Cs$_3$Bi$_7$Se$_{12}$ (space group Cm) / r²SCAN / bulk modulus 28 GPa
ZnInGaO4 (space group R3m), Li on Zn's site / the study of a defect (r2SCAN, along one configuration coordinate) / defect's Huang-Rhys factor 16.8 / room-temperature width of the acceptor's emission band 0.561 eV
sylvanite AgAuTe$_4$ / r2SCAN+rVV10 / net magnetic moment 0.0 μB per atom
Ti$_2$NbPd(210) surface (space group Fm$\bar{3}$m) / r²SCAN / work function 3.8 eV
Ca$_3$Pd$_2$(10$\bar{1}$1) surface (space group R$\bar{3}$), sites: 1 / RPA, on RPBE's structures / adsorption energy of O in the RPA -2.05 eV
Y$_5$UN$_6$ (space group C2/m) / PBEsol / net magnetic moment 0.0 μB per atom
hexagonal ZrO / r²SCAN / bulk modulus 211 GPa
Ho$_3$SbO$_7$ (space group Cmcm) / derived from HSE06, and from the study of self-trapping (r2SCAN, with the carrier's self-interaction removed), with any spin-orbit correction (remark: 4f levels left out) / theoretical band gap, with any spin-orbit shift, less the depth of the self-trapped hole's level 2.89 eV
Sc$_3$Ga$_2$Ge$_3$ (space group Cmcm) / r²SCAN / theoretical band gap 0.0 eV
Ag$_2$SiS$_3$(10$\bar{1}$) surface (space group P2$_1$/c) / r²SCAN (remark: perhaps lowered by a distortion) / surface energy 0.3 J/m²
Sc$_6$SiS$_4$ (space group Cmcm) / r²SCAN / formation energy -1.7 eV per atom
Ag$_2$Se (space group Pnma) / r2SCAN+rVV10 / net magnetic moment 0.0 μB per atom
ZnScGaO$_4$ (space group R3m), start: HSE06 / G0W0@HSE06 / least direct gap by G0W0 from HSE06 5.20 eV / excess of the least direct gap over the band gap by G0W0 from HSE06 0.00 eV
PrAuGa$_2$ (space group R$\bar{3}$m) / r²SCAN / volume 20 Å³ per atom
CeNi$_4$In (space group F$\bar{4}$3m) / r²SCAN / bulk modulus 147 GPa
α-SrSiO$_3$(100) surface (space group C2/c) / r2SCAN+rVV10 / surface energy 1.0 J/m²